Simulation summary

Within rev-vdW-DF2, atomic O on Cp-precovered Ir(111) (1.9 Cp/nm²) (1.61 nm² cell) (remark: the layer has a lower arrangement that the search missed) is found to have a shortest O–Ir bond length between adsorbate and surface of 2.05 Å.